perovskite-type SrTiO$_3$, (111) epilayer, biaxial strain +1%, SG Cc by DFT-LDA (remark: not checked against measurements) -> strain energy relative to the stress-free cell 11.7 meV per formula unit, mean in-plane stress (positive if tensile) 3.3 GPa
TaNi2Te3 (P21/m), r2SCAN structure, axes b < a < c by LAK + Boltzmann transport with a constant mean free path (remark: the same calculation in r2SCAN missed its lab check; without dispersion, so weakly bound layers or chains may lie too far apart; the mean Hall coefficient's sign depends on the scattering that is assumed; so anisotropic that a polycrystal's value can lie far from the mean; numerically unsure, as it hardly conducts in one direction) -> ordinary weak-field Hall coefficient at 295 K (negative if electron-like) (averaged over directions) 9.37 ×10⁻¹⁰ m³/C
ligand-exchange pathway from VOCl$_3$ + Si$_2$H$_6$ to VH(O)Cl$_2$ + SiH$_3$SiH$_2$Cl in the gas phase by ωB97M-V//ωB97X-D3(BJ) -> Eckart tunneling factor at the highest transition state (100 °C) 1.1, Eckart tunneling factor at the highest transition state (200 °C) 1, Eckart tunneling factor at the highest transition state (300 °C) 1, Eckart tunneling factor at the highest transition state (400 °C) 1
the gas-phase dissociative electron attachment e⁻ + SiMe3(tBu) → SiMe3 + tBu⁻ by ωB97M-V//ωB97X-D3(BJ) (remark: not checked against measurements) -> thermochemical threshold energy at 0 K 3.74 eV